Simulation summary

- a-Zr$_{2}$Al$_{2}$O$_{7}$, reaction Zr-O + HCl → Zr-Cl + H-O of one molecule with one Zr-O bond, at one 2.17 Å bond picked for a low transition state and for a low product, with the attacked Zr bonded to 7 O, and the leaving O to 1 Al and 2 Zr at angles of 99° and 138° to the bond, in the product: r2SCAN+rVV10 (remark: a learned potential made the glass; other bonds change too; the molecule falls apart with no barrier; the attacked bond doesn't fully break) QTAIM charge of the attacked Zr center 2.66 e, Bader charge on the leaving O atom -1.39 e, QTAIM charge of the molecule's Cl atom -0.80 e, net Bader charge on the transferring H 0.60 e